When tetragonal InGaP₂(100) [zincblende (110)] covered by hexagonal LaGa₂(101̄2) is calculated with r²SCAN+rVV10, the shortest distance across is 2.34 Å and the interface dipole is -2.12 eV.

We ran r²SCAN+rVV10 on Fd-3m LaNi2(110) on P3121 GeO2(10-11) and found that its shortest distance across is 2.26 Å and its interface dipole is -1.41 eV.

We ran r²SCAN+rVV10 on cubic CrN(100) covered by cubic TiN(100) and found that its shortest distance across is 2.10 Å and its interface dipole is -0.64 eV.

We ran r²SCAN+rVV10 on P6/mmm ThIr5(0001) on R-3 ZnTiO3(0001) and found that its shortest distance across is 2.44 Å and its interface dipole is 0.57 eV.

We ran r²SCAN+rVV10 on pyrochlore La₂Zr₂O₇(110) covered by cubic LaH₂(110) and found that its shortest distance across is 2.06 Å and its interface dipole is -0.60 eV.

We ran r²SCAN+rVV10 on trigonal Te(101̄0) covered by orthorhombic BaPd(010) and found that its shortest distance across is 2.63 Å and its interface dipole is -2.47 eV.

We ran r²SCAN+rVV10 on hexagonal MnTe(101̄2) covered by tetragonal Sn(110) and found that its shortest distance across is 2.93 Å and its interface dipole is 0.23 eV.

We ran r²SCAN+rVV10 on trigonal CdAs₂O₆(101̄2) covered by cubic TiW(100) [bcc (100)] and found that its shortest distance across is 1.80 Å and its interface dipole is -1.11 eV.

When cubic BP(100) covered by fcc Au(100) is calculated with r²SCAN+rVV10, the shortest distance across is 2.20 Å and the interface dipole is -0.16 eV.

When cubic Sc₂O₃(100) covered by cubic ZrN(100) is calculated with r²SCAN+rVV10, the shortest distance across is 2.00 Å and the interface dipole is -1.47 eV.

We ran r²SCAN+rVV10 on enargite-type Cu₃PSe₄(010) covered by hexagonal Ti(101̄0) and found that its shortest distance across is 2.36 Å and its interface dipole is -0.89 eV.

We ran r²SCAN+rVV10 on Fd-3m TiW(110) [bcc (110)] on P21/m ZrSe3(001) and found that its shortest distance across is 2.43 Å and its interface dipole is -0.18 eV.